DFT results

Calculations on the reaction Zr* + F* + CF3COOH(g) → Zr(CF3COO)* + HF(g) at a top Zr atom (originally bonded to 6 F; already out on the surface, 6.4 Å from its lattice site) on fluorinated monoclinic ZrO2(-111), with 18.0 F per nm² (in a rebuilt form of the surface, 1.33 nm² cell) with ωB97M-V//r2SCAN+rVV10 (remark: not checked against measurements; a state may be metastable; the surface has many rebuilt forms, and lower ones may exist; the surface is metastable, as it has a lower form) yield a reaction energy for uptake of the ligand of -0.41 eV.
Calculations on the reaction ZrI2* + F* + SiI4(g) → ZrI3* + SiFI3(g) at the added Zr atom (originally bonded to 6 F) on β-ZrF₄(100) decorated with a single ZrF₄ unit (1.54 nm² surface cell) with HSE06-D3(BJ)//r2SCAN+rVV10 (remark: not checked against measurements) yield a reaction energy for uptake of the ligand of -0.16 eV.
With r2SCAN+rVV10, we obtain for the reaction Pd(PMe3)* + PMe3(g) → Pd(PMe3)2* at a top Pd atom (originally bonded to 4 Cl) on (110) surface of α-PdCl₂ (1.55 nm² surface cell) (remark: not checked against measurements; a state may be metastable) a reaction energy for uptake of the ligand of -1.66 eV.
With HSE06-D3(BJ)//r2SCAN+rVV10, we obtain for the reaction AlBr* + F* + HBr(g) → AlBr2* + HF(g) at a top Al atom (originally bonded to 5 F) on α-AlF3(11-20) (1.39 nm² cell) (remark: not checked against measurements; a state may be metastable) a reaction energy for uptake of the ligand of 0.68 eV.
Calculations on the reaction Ga(NMe2)* + F* + HNMe2(g) → Ga(NMe2)2* + HF(g) at the added Ga atom (originally bonded to 6 F) on (011̄2) surface of GaF₃ with one extra GaF₃ unit (2.01 nm² surface cell) with RPBE//r2SCAN+rVV10 (remark: not checked against measurements; a state may be metastable) yield a reaction energy for uptake of the ligand of 0.35 eV.
Calculations on the reaction Ga(NMe2)* + Cl* + HNMe2(g) → Ga(NMe2)2* + HCl(g) at a top Ga atom (originally bonded to 3 N and 2 Cl) on GaN(0001) at θ(Cl) = 0.75 ML with respect to top-layer Ga (1.05 nm² surface cell) with RPBE//r2SCAN+rVV10 (remark: not checked against measurements; a state may be metastable; the polar slab has an unscreened field) yield a reaction energy for uptake of the ligand of 2.27 eV.
Calculations on the reaction Zr* + F* + SiBr4(g) → ZrBr* + SiFBr3(g) at the added Zr atom (originally bonded to 6 F) on β-ZrF4(100) with one added ZrF4 unit (1.54 nm² cell) with ωB97M-V//r2SCAN+rVV10 (remark: not checked against measurements) yield a reaction energy for uptake of the ligand of -0.23 eV.